Computed values

When a (001)-oriented ScRh2Ge surface (No. 139) (outermost layer half a layer of ScGe, subsurface 2 Rh) is calculated with r2SCAN meta-GGA, the specific surface energy is 1.81 J/m2.
When the (F_O + V_La) complex in A-type La2O3 is calculated with HSE06 hybrid DFT (remark: the host may rearrange around F_O–v_La(+1); the host may rearrange around F_O–v_La(0); F_O–v_La can rearrange into a lower defect), the (+/0) charge transition level above the VBM is 0.97 eV and the (+/0) charge transition level below the CBM is 4.34 eV.
When Cl on O's site in breyite (CaSiO3) (P-1) (site 2i at 0.41 0.38 0.41, in the growth that favours it most) is calculated with r2SCAN with HSE06 band edges, the formation energy with the Fermi level at midgap is 1.82 eV.
We ran r2SCAN meta-GGA on the (110) surface of rock-salt YSe (Fm-3m) (ending in YSe over YSe) and found that its direction-averaged surface stress (tensile positive) is 1.2 N/m.
We ran r2SCAN meta-GGA on the (01-12) surface of LaMg2Ni9 (R-3m) (ending in 3 Ni over Mg) and found that its local magnetic moment of the topmost Ni atoms is 0.50 μ_B.
We ran r2SCAN+rVV10 with HSE06 band edges on V_Ga in GaS (No. 187) (2h (1/3, 2/3, z) site with z = 0.42, growth conditions minimizing the defect formation energy) (remark: further charges may be stable) and found that its formation energy with the Fermi level at midgap is 1.90 eV.
When the (F_O + V_O) complex in α-Al2O3 (No. 167) is calculated with HSE06 hybrid DFT, the total magnetic moment in charge state +3 is 0 μ_B, the total magnetic moment in charge state +2 is 1 μ_B, the total magnetic moment in charge state +1 is 0 μ_B, the total magnetic moment in charge state 0 is 1 μ_B and the total magnetic moment in charge state -1 is 0 μ_B.
We ran DD-RSH-CAM on P_In in wurtzite InP and found that its (2+/+) charge transition level above the VBM is 0.97 eV, its (2+/+) charge transition level below the CBM is 0.57 eV, its (+/0) charge transition level above the VBM is 1.01 eV and its (+/0) charge transition level below the CBM is 0.53 eV.
We ran r2SCAN meta-GGA on a self-trapped electron in sillenite-type Bi12TiO20 (remark: no self-trapped carrier was found) and found that its trapping energy E_trap is 0.00 eV.
When the (001) surface of KNdGeS4 (P21) (ending in K over S, from the bulk band edges) is calculated with HSE06 hybrid DFT (remark: 4f levels left out), the conduction band minimum below the vacuum level is 1.54 eV.
We ran r2SCAN with HSE06 band edges on Si_Al in InAl2P3 (No. 9) (4a (0.0, 0.42, 1), allowed μi giving the lowest defect ΔHf) and found that its formation energy with the Fermi level at midgap is 0.01 eV.
We ran HSE06 hybrid DFT on a random alloy of HgMgS (Hg content 63.6%) (No. 216) and found that its theoretical band gap is 1.55 eV.
We ran r2SCAN+rVV10 on the (010) surface of V2Se9 (C2/c) (ending in 3 Se over 2 Se, from the bulk band edges) and found that its IP is 5.18 eV.
We ran HSE06 hybrid DFT on V_F in tetragonal BaSnF4 (crystallographic site 2c, frac. coords. [0.25, 0.25, 0.81]) and found that its (+/0) charge transition level above the VBM is 3.65 eV, its (+/0) charge transition level below the CBM is 0.76 eV, its (0/-) charge transition level above the VBM is 4.34 eV and its (0/-) charge transition level below the CBM is 0.07 eV.
We ran r2SCAN+rVV10 with HSE06 band edges on Li_i in NaLi2CuBr4 (No. 121) (at the chemical potentials of the host's decomposition phases) (remark: further charges may be stable) and found that its formation energy with the Fermi level at midgap is 2.12 eV.
When N on S's site in DyPS4 (I41/acd) (site 32g at 0.07 0.0 0.84) is calculated with r2SCAN with HSE06 band edges, the PL FWHM (300 K, electron capture, initial charge 0) is 0.50 eV.
When S_i in Mg5Se4S (No. 71) (growth conditions most conducive to defect formation) is calculated with r2SCAN with HSE06 band edges, the formation energy at the VBM for charge state +2 is 1.90 eV, the formation energy at the VBM for charge state +1 is 1.68 eV, the formation energy at the VBM for charge state 0 is 1.87 eV, the formation energy at the VBM for charge state -1 is 5.40 eV and the formation energy at the VBM for charge state -2 is 7.77 eV.
When a (001)-oriented Sr2YIrO6 surface (No. 14) (outermost layer O, subsurface 2 Sr and, on the other side, outermost layer 2 O, subsurface YIr) is calculated with r2SCAN meta-GGA, the average surface energy of the two slab faces is 1.23 J/m2 and the mean surface stress (fxx + fyy)/2 (tension positive) is 0.3 N/m.
When La2Cu2O5 (C2/c) is calculated with r2SCAN meta-GGA, the E_f is -2.37 eV atom⁻¹.
We ran r2SCAN meta-GGA on a (011)-oriented Li3AuS2 surface (No. 72) (outermost layer half a layer of Li, subsurface S) and found that its specific surface energy is 0.60 J/m2.
We ran r2SCAN meta-GGA on a (001)-oriented CaBiO2F surface (No. 11) (outermost layer Bi, subsurface O) and found that its displacement of surface bismuth atoms away from the middle of the slab is -0.07 Å.
We ran r2SCAN+rVV10 with HSE06 band edges on F on S's site in Ag2HgSnTe3S (Cm) (in the growth that favours it most) (remark: further charges may be stable) and found that its formation energy at the VBM for charge state +1 is 0.96 eV and its formation energy at the VBM for charge state -1 is 2.04 eV.
When a (10-17)-oriented BiSiTe3 surface (No. 148) (outermost layer Te, subsurface Te (out of SiTe), Si (out of SiTe), BiTe and Te, from the bulk band edges) is calculated with HSE06 hybrid DFT, the conduction band minimum below the vacuum level is 3.95 eV.
When a (112)-oriented BaAgInGe2 surface (No. 119) (outermost layer Ge, subsurface BaAgIn) is calculated with r2SCAN meta-GGA, the direction-averaged surface stress (tensile positive) is 1.7 N/m.